pristine TiN(100), reaction Mo(CO)6 → Mo(CO)5* + CO* at a full inhibitor layer of acetylacetone (enol) (bound by Hacac → C5H7O2* + ½ H2; 3.4 per nm²), in-plane cell area 1.78 nm²
functional: r2SCAN+rVV10
Bader charge on the reacting Ti atom in the transition state: 1.89 e
Bader charge on the reacting Mo atom in the transition state: 1.37 e
Bader charge on the reacting C atom in the transition state: 1.15 e